aluminium nitride, Mg-on-Al substitution next to an Al vacancy defect, charge 0, spin 1, about Cs symmetry, nucleus: Al with 4 N at 1.83 to 1.89 Å, 1.89 Å from the atom with the most spin, mean of 2 alike by HSE06 hybrid DFT (remark: the ground state is unsure; may be spin-contaminated; the isotropic part lacks core polarization) -> isotropic ²⁷Al HFCC -13.8 MHz, ²⁷Al anisotropic hyperfine constant b (A∥ = a + 2b) 0.64 MHz
sapphire (aluminum(III) oxide), Cl-on-O substitution next to an Y-on-Al substitution, charge 0, spin 1/2, about C1 symmetry, nucleus: Al with 6 O at 1.83 to 2.02 Å, 2.89 Å from the atom with the most spin by PBEsol on HSE06 geometries (remark: this charge is never the stable one; the isotropic part lacks core polarization) -> isotropic ²⁷Al HFCC 51.7 MHz, ²⁷Al anisotropic hyperfine constant b (A∥ = a + 2b) 0.15 MHz
HfZrO4 in Pc, Al on Hf's site next to C on O's site, polar orthorhombic phase, Hf and Zr in alternate (001) planes, charge 0, spin 1/2, on the O site with 2 Hf and 1 Zr at a mean 2.11 Å, about C1 symmetry, nucleus: Al with 3 O at 1.77 to 1.85 Å and 1 C at 1.93 Å, part of the defect, 1.93 Å from the atom with the most spin by DD-PBE0 on HSE06 geometries (remark: the isotropic part lacks core polarization) -> isotropic ²⁷Al HFCC -47.2 MHz, ²⁷Al anisotropic hyperfine constant b (A∥ = a + 2b) 1.83 MHz